Within LDA, SnSiGe2 in Cm is found to have a highest zone-centre vibration of the computed cell of 399.4 cm⁻¹.